Simulation summary

| Crystal | Symmetry | System | Functional | Remark | Result |
|---|---|---|---|---|---|
| Y3Te2S2 | C2/m | (001) surface, 7.2 Å film | HSE06 | - | work function 3.99 eV |
| Pb2HgO2Cl2 | C2/m | (110) surface, 7.3 Å film | HSE03 | - | computed smallest direct gap 3.858 eV |
| YScSn | P4/nmm | Va_Sc[0], 24-atom cell | r2SCAN | - | density of states within about 0.4 eV of the Fermi level 0.974 states/eV per atom |
| Sn3Br2I4 | P-3m1 | In_Sn (next to 3 Br and 3 I), 1 in 12 | TM | doubtful: it includes the strain energy of another functional's geometry | substitution energy 0.52 eV |
| Pd3PtCd2 | P4/mmm | - | PBEsol | - | density of states within about 0.4 eV of the Fermi level 0.765 states/eV per atom; shear modulus (Hill average) 56.74 GPa; Young's modulus (Hill average) 152.9 GPa; elastic constant C11 231.6 GPa; elastic constant C12 110.2 GPa; elastic constant C13 153.4 GPa |
| BaAsF | Cmcm | (001) surface, 10.8 Å film | SevenNet-l3i5 (machine-learned potential) | - | surface energy 0.28 J/m² |
| FePt4 | I4/m | - | SevenNet-l3i5 (machine-learned potential) | - | shear modulus (Hill average) 40.19 GPa; Young's modulus (Hill average) 114.0 GPa; elastic constant C11 278.4 GPa; elastic constant C12 201.4 GPa; elastic constant C13 212.3 GPa; elastic constant C33 302.9 GPa |
| Mn2Fe3Al3 | Immm | (010) surface, 3.9 Å film | PBEsol+DMFT | - | computed band gap 0.00 eV |
| CuBC4N4 | P-43m | Ga substituting for Cu, 1 in 4 | TASK | - | net spin moment of the cell 1.998 μB; largest spin moment on one atom 0.165 μB |
| Sr3Nb2O7 | I4/mmm | V substituting for Nb, 1 in 4 | r²SCAN+D3(BJ)-ATM | - | substitution energy -0.88 eV |
| AlB2N3 | P63mc | Si_Al, 25% Si | TASK | - | net spin moment of the cell 1 μB; largest spin moment on one atom 0.196 μB |
| GaAl2PSb2 | Cm | (010) surface, 6.3 Å film | LDA | doubtful: it includes the strain energy of another functional's geometry | surface energy 0.82 J/m² |
| MoAl4 | I4/m | (110) surface, 9.3 Å film | PET-OMat-S (machine-learned potential) | - | surface energy 1.56 J/m² |
| CoSI | C2/m | - | HSE06 | - | computed smallest direct gap 1.667 eV |
| M'-type YTaO4 | - | Fe_Ta, 1 in 4 | LDA+U | - | net spin moment of the cell 3 μB; largest spin moment on one atom 2.631 μB |
| Li2LaSbO4 | Imma | - | SevenNet-0 (machine-learned potential) | doubtful: the cell and its end members may not have kept one structure | energy of mixing from LiLaO2 and LiSbO2 in the P4/nmm structure 23.31 meV/atom |
| V3W2Mo3 | Immm | (010) surface, 6.5 Å film | r2SCAN | - | work function 4.79 eV |
| Cs2CaSe2 | Ibam | - | r2SCAN | - | mean electron effective mass 0.33 electron masses |
| PdCuSn2 | P-3m1 | (11-20) surface, 4.1 Å film | r2SCAN | - | mean distance to the nearest neighbour 2.629 Å; distance between the film's outermost nuclei 2.873 Å; shortest distance between two atoms 2.618 Å |
| Zr4AuIn3 | P4/mmm | - | r2SCAN | - | lattice constant a 3.142 Å; lattice constant c 17.27 Å |
| SrAu4ZnIn | I-4m2 | (100) surface, 3.5 Å film | HSE06 | - | computed band gap 0.00 eV |
| MgHfPd2 | P63/mmc | Au_Pd, 1 in 16 | HSE06 | - | density of states within about 0.4 eV of the Fermi level 0.497 states/eV per atom |
| NbW | P4/nmm | (100) surface, 11.3 Å film | r2SCAN | - | computed band gap 0.00 eV |
| B19 TiAu | Pmma | - | LDA | - | computed band gap 0.00 eV |